According to r²SCAN, an O atom (bonded to 3 In; 2.80 Å from the defect) at interstitial H (charge +1; as a hydroxyl; nearest metals In at 2.6 Å, In at 2.8 Å, In at 2.9 Å, In at 3.2 Å and In at 3.3 Å) in amorphous In2O3 (remark: such values missed their lab check; a learned potential made the glass) has a ¹⁷O quadrupolar coupling constant C_Q of 5.49 MHz and an electric field gradient asymmetry parameter of 0.42.
According to r²SCAN, polar orthorhombic HfO₂ (space group 29) with cation-site Ca at 3.12% and compensating O vacancies on 1.56% of the O sublattice ((111) film, +3% biaxial strain, Hf₃₁CaO₆₃ SQS cell, single domain, axis 1 = long axis, axis 3 ∥ P (fluorite reference)) (remark: not checked against measurements) has a stiffness tensor element c44 of 70 GPa, a stiffness tensor element c55 of 25 GPa and a stiffness tensor element c66 of 82 GPa.
At the r²SCAN level, an O atom (bonded to 4 In; 3.59 Å from the defect) at interstitial H (charge -1; as a hydroxyl; nearest metals Zn at 2.3 Å, Zn at 2.4 Å, In at 2.5 Å, In at 2.7 Å and In at 3.3 Å) in non-crystalline In–Ga–Zn oxide with [In]:[Ga]:[Zn] = 2:1:2 (remark: not checked against measurements; a learned potential made the glass; metals trap two of the electrons, and in HSE06 such forms are almost never as stable as charge +1; includes a lasting rearrangement of the glass; without the cell's charged background, about 0.2 eV higher per unit of positive charge; with the core hole its sign may differ) shows an initial-state contribution to the O 1s binding energy shift from the average over O atoms in the defect-free film of -0.14 eV and an initial-state ΔBE(O 1s) vs. the same atom without the defect of -0.49 eV.
According to PBE0-D3(BJ)//ωB97X-D3(BJ), the product complex of the vapor-phase ligand redistribution RhCl(CO)₂ + AlI₃ → RhI(CO)₂ + AlClI₂ (total electron spin 0) (remark: not checked against measurements) has a H − H(separated reactants) at 298 K of -221.3 kJ/mol.
At the r²SCAN with a full core hole level, an O atom (neighbours Ga at 1.83 Å (which has 5 O), In at 2.08 Å (6 O), In at 2.25 Å (6 O)) in InGaZnO₄ with an amorphous structure (pristine structure from quench run 3, 1 eV line broadening, absolute energy scale set by the measured peak of ZnO) (remark: such values missed their lab check; a learned potential made the glass) shows an oxygen K-edge XAS onset (0.25 Mb cross-section threshold) of 531.27 eV, a normalized first moment of the O K-edge XAS spectrum over 528–548 eV of 538.65 eV, a X-ray absorption peak energy E_p (O K edge, 1st of 3 peaks) of 533.9 eV, an O K-edge absorption peak energy (2nd of 3 peaks) of 540.1 eV and an O K-edge XANES peak position (peak 3 of 3) of 542.7 eV.
According to optB88-vdW//r²SCAN+rVV10, the reaction Hf(MeCp)2Me(OMe) → C14H19HfO* + H* (by C-H scission; Hf(MeCp)2Me(OMe) = methoxo(methyl)bis(methylcyclopentadienyl)hafnium) at a full inhibitor layer of bis(dimethylamino)dimethylsilane (bound by SiMe2(NMe2)2 → SiC4H12N* + C2H6N*; 1.3 per nm²) on bare W(110) (1.48 nm² cell) (remark: not checked against measurements; the inhibitors move aside, over an unknown barrier) has a transition-state energy relative to the separated reactants of 0.47 eV, an activation energy from the adsorbed state of 1.43 eV, an inhibitor-induced shift in transition-state energy (inhibited minus uninhibited surface, each at its best site) of 2.70 eV and an adsorbed-product state energy with respect to the isolated reactants of -0.44 eV.
According to PBEsol on r²SCAN+rVV10 geometries, a substrate-free ZrO₂ film 4 cation layers thick, cut parallel to the (001) plane of the monoclinic P21/c crystal (each surface carrying 2 added H₂O per 27 Å²) (remark: not checked against measurements) has a total energy referenced to the bulk monoclinic (P21/c) crystal and isolated H₂O molecules at T = 0 K of -56.3 meV per cation.
According to RPBE, interstitial C at the asymmetric 86° grain boundary (8 -9 1 5)/(4 -3 -1 -15) in hcp Ru (site ranked 3 of 84 from the most stable by a learned potential, 0.97 solute atoms per nm²) (remark: not checked against measurements) has a segregation energy vs. lowest-energy bulk site in Ru (E_seg < 0: bound) of -1.19 eV.
According to r²SCAN+rVV10, a substrate-free HfO₂ film 16 cation layers thick, cut parallel to the (011) plane of the monoclinic P21/c crystal (zero adsorbate coverage) (remark: this method missed its lab check) has a relative change in interlayer spacing from the bulk value for cation layers 1 and 2 (layer 1 at the surface, mean of the two faces) of -17.6 %, a relative change in interlayer spacing from the bulk value for cation layers 2 and 3 (layer 1 at the surface, mean of the two faces) of 6.0 %, a relative change in interlayer spacing from the bulk value for cation layers 3 and 4 (layer 1 at the surface, mean of the two faces) of -2.8 %, a relative change in interlayer spacing from the bulk value for cation layers 4 and 5 (layer 1 at the surface, mean of the two faces) of 0.8 %, a relative change in interlayer spacing from the bulk value for cation layers 5 and 6 (layer 1 at the surface, mean of the two faces) of -0.6 % and a relative change in interlayer spacing from the bulk value for cation layers 6 and 7 (layer 1 at the surface, mean of the two faces) of 0.1 %.
At the r²SCAN+rVV10//rev-vdW-DF2 level, AlFI₃* → AlI₃* + F* on Al/Rh-terminated RhAl(110) (remark: this method puts whole depositions too far uphill; an adsorbate has partly split) shows a ΔE_r (each adsorbed species calculated separately) of 1.30 eV.
According to rev-vdW-DF2//r²SCAN+rVV10, the reaction Ge-H* + GeH4 → Ge-GeH3* + H2 on H-passivated Ge(100)-2×1 with each dimer atom bonded to one H (1.28 nm² of surface per supercell) (remark: r2SCAN+rVV10 missed its lab check on barriers; other bonds change too) has an activation energy from the adsorbed state of 1.56 eV and a transition-state energy relative to the separated reactants of 1.37 eV.
At the rev-vdW-DF2 level, Au_6 on single-layer WSe₂ (lowest-energy structure found, unreacted with the surface) (remark: the same calculation in r2SCAN+rVV10 missed its lab check) shows a per-atom dissociation energy of the supported cluster into isolated adatoms of 1.37 eV, an excess energy per atom relative to the bulk metal of 1.13 eV, an E_b/n relative to isolated gas-phase atoms (positive = bound) of 2.24 eV, a binding energy relative to separate adsorbed clusters of 4 and 2 atoms (positive if bound) of 1.58 eV and a binding energy relative to separate adsorbed clusters of 3 and 3 atoms (positive if bound) of 2.54 eV.
At the RPBE//rev-vdW-DF2 level, Mo(CH2CHCH2)(CO)2 adsorbed on Mo(110) (remark: the same calculation in rev-vdW-DF2 missed its lab check) shows an E_f (vs. Mo(s), CH₄(g), H₂O(g), H₂(g)) of 5.64 eV.
At the r²SCAN molecular dynamics level, the recoil ejection of Pd from the surface of bare Pd(110) (kick along the outward normal to the Pd atom, which has 7 Pd-Pd bonds to the surface and is outermost, 0.86 nm² cell at 0 K, one trajectory after a recoil of 5.061 eV) shows a restoring force on Pd at 196.98 fs of 0.43 eV/Å and a restoring force on Pd at 250.98 fs of 0.21 eV/Å.
According to rev-vdW-DF2, one S-for-Si substitution 4.4 Å deep in C54-type TiSi₂(111) with Si termination (shortest axis a, longest axis c) (remark: this method missed its lab check on pure metals; the clean surface is partly reconstructed) has a S_Si defect formation energy with chemical potentials from gas-phase H₂S minus H₂ for S and the elemental solid for Si of -0.14 eV.
At the optB88-vdW//rev-vdW-DF2 level, the reaction N(CH3)2* + N2H4* → HN(CH3)2* + NH2NH* on Mo/N-terminated β-Mo2N(001) (remark: the same calculation in rev-vdW-DF2 missed its lab check; a lower minimum lies just before the saddle; the top lies below the separated reactants or products) shows a transition-state energy relative to the separately adsorbed reactants of -0.22 eV.